DFT results

Crystal & System & Functional & Remark & Result \\
\hline
solid Si4O4Cl8 (SMILES Cl[Si]1(Cl)O[Si](Cl)(Cl)O[Si](Cl)(Cl)O[Si](Cl)(Cl)O1) & molecular crystal, space group P-1, 1 formula unit per primitive cell & PBE0-D4//rev-vdW-DF2 & the same calculation in rev-vdW-DF2 missed its lab check on differences between like compounds & electronic sublimation energy (no vibrational corrections) 125.1 kJ/mol; Δ_subH at 298 K 120.4 kJ/mol; D4 term of the sublimation energy excluding zero-point and thermal effects 144.2 kJ/mol \\
h-BN-like bulk GaN (layers kept flat) with 6.25% of the cations replaced by Be and 2.08% of the N atoms removed for charge compensation & fully relaxed, single Ga₄₅Be₃N₄₇ SQS & HSE06 on r2SCAN+rVV10 geometries & not checked against measurements & E_VBM − E_VBM(wurtzite), aligned at the anions 0.48 eV; conduction band edge position relative to the wurtzite conduction band edge, aligned at the anions -0.07 eV \\
amorphous Al₂O₃ bearing 7.2 fluorine atoms per square nanometer & Cl atom (bonded to Hf; one of 4 alike) of intact adsorbed HfCl4, surface coverage 0.90 nm⁻² & r2SCAN ΔSCF on r2SCAN+rVV10 geometries & its lab check passed, but had no case like this; one small patch, and a learned potential made the glass; the surface is metastable, as it has a lower form; at best metastable, as a reacted form is lower & BE(Cl 2p3/2) relative to E_vac of the surface prior to adsorption (single-line experimental calibration) 204.59 eV \\
Ru atom dissolved interstitially in amorphous HfO₂ & q = +3, average of the lowest-energy sites of the cells & r2SCAN & a learned potential made the glass & Bader effective charge of Ru, positive for electron loss 1.45 e; total spin moment of the cell 1 μB \\